Calculated properties

Q: What does harmonic transition-state theory on optB88-vdW//rev-vdW-DF2 give for the CH3OH* fragmentation step giving CH3* + OH* on an Ru(10-15) slab (remark: the same calculation in rev-vdW-DF2 missed its lab check on barriers; a lower path, on which other bonds change too, may exist)?
A: The log10 k_fwd (s⁻¹) at 200 °C is 1.2, the log10 k_fwd (s⁻¹) at 300 °C is 3.2, the log10 k_fwd (s⁻¹) at 400 °C is 4.6, the log10 of the reverse rate coefficient in s⁻¹ per surface site at 300 °C, for unit coverages of the reacting species is -9.1 and the log10 of the reactive uptake coefficient per gas-surface collision at T = 300 °C is -4.2.

Task: estimate the r2SCAN+rVV10 result for tetragonal (P42/nmc) ZrO2 (clamped to the polar phase's (101) plane at +3% biaxial strain, in its own lowest orientation) (remark: the tetragonal cell is distorted, and is tetragonal only on average).
Answer: average volume per cation 34.51 Å3 and σ_∥ (mean in-plane stress, tensile positive) 3.7 GPa

Q: What does r2SCAN meta-GGA give for an O atom (bonded to 1 In and 3 Zn; 3.04 Å from the defect) at interstitial H (charge -1; as H on metal; nearest metals Zn at 1.7 Å, In at 2.1 Å, Zn at 2.9 Å, In at 2.9 Å and Ga at 3.3 Å) in amorphous InGaZnO4 of low density (4.75 g/cm³) (remark: such values missed their lab check; a learned potential made the glass; usually not the lowest form at this charge)?
A: The C_Q(¹⁷O) is 3.78 MHz and the quadrupolar asymmetry parameter η_Q is 0.14.

Task: estimate the ωB97X-D3(BJ) result for gaseous Nb(OH) (name: hydroxoniobium).
Answer: ZPE 0.316 eV

Task: estimate the r2SCAN on r2SCAN+rVV10 geometries result for a C atom (bonded to 3 H and Si; one of 3 alike) of intact adsorbed SiMe3(NMe2) on clean c-TaN(100) with a distorted structure (coverage 0.65 per nm²) (remark: the thin slab distorts; the surface is metastable, as it has a lower form; at best metastable, as a reacted form is lower).
Answer: Bader effective charge of carbon in the ground state -0.78 e and range (max − min) of C 1s shifts over like atoms in the initial-state approximation 0.28 eV

Task: estimate the r2SCAN+rVV10 result for 1,2-ethanedithiol adsorbed on OH-terminated amorphous Al2O3 (7.2 OH nm⁻²) (1.11 nm² cell) (remark: not checked against measurements; one patch of a glass that a learned potential made; the slab has a lower form).
Answer: energy of molecular adsorption, with negative values meaning bound -1.06 eV

Q: What does ωB97M-V//r2SCAN+rVV10 give for SiMe3(OEt) adsorbed on dried amorphous SiO2, with strained, exposed Si and 1.4 free OH per nm² (coverage 0.69 per nm², intact) (remark: the same calculation in r2SCAN+rVV10 missed its lab check; one small patch, and a learned potential made the glass; the surface is metastable, as it has a lower form)?
A: The energy of adsorption, negative when adsorption is favorable is -1.66 eV.

Q: What does DD-PBE0 on HSE06 geometries give for Se_Si–V_Si in Si-I (charge 0, spin 1, about C3v symmetry, nucleus: Si with 4 Si at 2.36 Å, 3.96 Å from the atom with the most spin, mean of 3 alike) (remark: the ground state is unsure; the isotropic part lacks core polarization)?
A: The ²⁹Si Fermi contact term is -9.83 MHz and the anisotropic ²⁹Si hyperfine constant b (A∥ = a + 2b) is -1.63 MHz.